DFT results

[r²SCAN] AsMgPt₅ in P4/mmm: D_calc = 16.07 g/cm³, decomposition energy (negative if stable) = -23 meV atom⁻¹, cohesive energy of the solid = 5.24 eV per atom, DOS(EF) = 0.39 per eV per atom
[r²SCAN+rVV10] Pb3Bi2Te6 in R-3m: D_calc = 7.86 g/cm³, decomposition energy (negative if stable) = 3 meV atom⁻¹, cohesive energy of the solid = 3.04 eV per atom
[r²SCAN] Ga₂SnTe in I4̄2d: D_calc = 5.34 g/cm³, decomposition energy (negative if stable) = 36 meV atom⁻¹, cohesive energy of the solid = 2.98 eV per atom
[r²SCAN] NiRh₃Sr₂ in R3̄m: D_calc = 8.17 g/cm³, decomposition energy (negative if stable) = 10 meV atom⁻¹, cohesive energy of the solid = 4.31 eV per atom, DOS(EF) = 0.84 per eV per atom
[r²SCAN+rVV10] B₂₆N₂₇Rh in Cm: D_calc = 2.65 g/cm³, decomposition energy (negative if stable) = 73 meV atom⁻¹, cohesive energy of the solid = 6.83 eV per atom
[r²SCANh] Hf₄N₃Zn in P6₃/mmc: D_calc = 12.61 g/cm³, decomposition energy (negative if stable) = 66 meV atom⁻¹
[r²SCAN] In32B in Pm-3m, no spin: D_calc = 7.20 g/cm³, cohesive energy of the solid = 2.45 eV per atom, DOS(EF) = 0.395 per eV per atom
[r²SCAN] tetragonal C₂Y in I4/mmm: D_calc = 4.49 g/cm³, decomposition energy (negative if stable) = 53 meV atom⁻¹, cohesive energy of the solid = 6.81 eV per atom, DOS(EF) = 0.25 per eV per atom; vs experimental value: density 4.528 g/cm³ (CaC2 type), cohesive energy 6.81 eV per atom (tetragonal, atomization energy from thermochemical data at 298 K)
[r²SCAN] Li5GaGe2O8 in P21: D_calc = 3.63 g/cm³, decomposition energy (negative if stable) = 20 meV atom⁻¹, cohesive energy of the solid = 4.71 eV per atom
[r²SCAN] Nb8Fe in Fmmm: D_calc = 8.53 g/cm³, decomposition energy (negative if stable) = 55 meV atom⁻¹, cohesive energy of the solid = 6.19 eV per atom, DOS(EF) = 1.07 per eV per atom
[r²SCAN+U+rVV10] CoCr₈F₄₈Mg₃ in P1̄: D_calc = 3.44 g/cm³, decomposition energy (negative if stable) = 12 meV atom⁻¹, DOS(EF) = 0.22 per eV per atom
[r²SCAN+rVV10] AsCdPSn in I2₁2₁2₁: D_calc = 5.27 g/cm³, decomposition energy (negative if stable) = 4 meV atom⁻¹, cohesive energy of the solid = 3.02 eV per atom
[r²SCAN+rVV10] SrPd3In2 in P6/mmm: D_calc = 8.47 g/cm³, decomposition energy (negative if stable) = 19 meV atom⁻¹, cohesive energy of the solid = 4.12 eV per atom, DOS(EF) = 0.22 per eV per atom
[r²SCAN] beta-AsLiSe₂: D_calc = 4.38 g/cm³, decomposition energy (negative if stable) = -17 meV atom⁻¹, cohesive energy of the solid = 3.02 eV per atom
[r²SCAN] As₂BCs₃ in C2/c: D_calc = 3.90 g/cm³, decomposition energy (negative if stable) = -74 meV atom⁻¹, cohesive energy of the solid = 2.87 eV per atom; vs experimental value: As2BCs3 (monoclinic): density 3.929 g/cm³ (single crystal, X-ray density)
[r²SCAN] Cu₃Ni₄ in R3̄m: D_calc = 9.27 g/cm³, decomposition energy (negative if stable) = 16 meV atom⁻¹, cohesive energy of the solid = 4.31 eV per atom, DOS(EF) = 0.77 per eV per atom
[r²SCAN] Pd₆Si₄Y in P6̄m2: D_calc = 8.29 g/cm³, decomposition energy (negative if stable) = 14 meV atom⁻¹, cohesive energy of the solid = 5.11 eV per atom, DOS(EF) = 0.37 per eV per atom
[LDA] Ga₂ScZn in P4/mmm: D_calc = 6.67 g/cm³, decomposition energy (negative if stable) = -3 meV atom⁻¹, DOS(EF) = 0.28 per eV per atom
[r²SCAN] CuNaS₃Ti in Pnma: D_calc = 3.47 g/cm³, decomposition energy (negative if stable) = -22 meV atom⁻¹, cohesive energy of the solid = 4.33 eV per atom
[r²SCAN] Ni₅Si in Cmmm: D_calc = 8.51 g/cm³, decomposition energy (negative if stable) = 28 meV atom⁻¹, cohesive energy of the solid = 4.92 eV per atom, DOS(EF) = 0.82 per eV per atom
[r²SCAN] Ba₂O₁₀Ru₃ in C2/m: D_calc = 5.71 g/cm³, decomposition energy (negative if stable) = 60 meV atom⁻¹, cohesive energy of the solid = 5.09 eV per atom
[r²SCAN] CdCu₂SeSnTe₃ in Cm: D_calc = 5.93 g/cm³, decomposition energy (negative if stable) = 23 meV atom⁻¹, cohesive energy of the solid = 2.99 eV per atom
[HSEsol] Cd8Si8Sb15S in C2: D_calc = 5.34 g/cm³, decomposition energy (negative if stable) = 113 meV atom⁻¹
[r²SCAN+rVV10] ScTe₄Zr₄ in I4/m: D_calc = 6.73 g/cm³, cohesive energy of the solid = 5.19 eV per atom, DOS(EF) = 0.678 per eV per atom
[r²SCAN] NdNi2In in Pmma: D_calc = 8.40 g/cm³, decomposition energy (negative if stable) = -12 meV atom⁻¹, DOS(EF) = 0.55 per eV per atom
[r²SCAN] Zn2GeSe4 in I-42m: D_calc = 5.02 g/cm³, decomposition energy (negative if stable) = 10 meV atom⁻¹, cohesive energy of the solid = 3.03 eV per atom
[r²SCAN+rVV10] Ag₁₆IrSe₈Sn₇Te₁₆ in Pm: D_calc = 6.18 g/cm³, decomposition energy (negative if stable) = 103 meV atom⁻¹, cohesive energy of the solid = 3.12 eV per atom, DOS(EF) = 0.16 per eV per atom
[r²SCAN] Ba₂O₅S in C2/m: D_calc = 4.54 g/cm³, decomposition energy (negative if stable) = 28 meV atom⁻¹, cohesive energy of the solid = 5.13 eV per atom
[r²SCAN] ordered Cd₀.₇₅Zn₀.₂₅Te in I4̄2m: D_calc = 5.67 g/cm³, decomposition energy (negative if stable) = 4 meV atom⁻¹, cohesive energy of the solid = 2.28 eV per atom
[r²SCAN] Al₃Si₄Th₂ in Cmce: D_calc = 6.37 g/cm³, decomposition energy (negative if stable) = 52 meV atom⁻¹, cohesive energy of the solid = 4.96 eV per atom, DOS(EF) = 0.47 per eV per atom
[r²SCAN+rVV10] wurtzite CdTe in P6₃mc: D_calc = 5.75 g/cm³, decomposition energy (negative if stable) = -285 meV atom⁻¹, cohesive energy of the solid = 2.43 eV per atom; vs experimental value: density 5.9 g/cm³ (wurtzite, 300 K); CdTe (F-43m): cohesive energy 2.2 eV per atom
[r²SCAN] Ca₃FeO₆Rh in R3̄c: D_calc = 4.79 g/cm³, decomposition energy (negative if stable) = 15 meV atom⁻¹, cohesive energy of the solid = 5.42 eV per atom